First-principles data

According to r²SCAN, a sheet of Sb2OS2 has a theoretical smallest direct gap of 2.262 eV.